Si$_3$Ge (P-4m2) doped with 1.9×10²⁰ cm⁻³ phosphorus (0.521% of the Si sites), ordered-alloy host, neutral dopant superlattice, 4 Si nearest neighbors, lattice fixed at the undoped r2SCAN value, -42m site, without SOC
functional: r2SCAN meta-GGA
remark: not checked against measurements; another form is close in energy, and other methods may prefer it
rms electron–defect scattering matrix element of the dopant multiplied by supercell volume Ω, for q = 0.40 Å⁻¹ at 0.20 eV from the conduction band edge: 22 eV Å³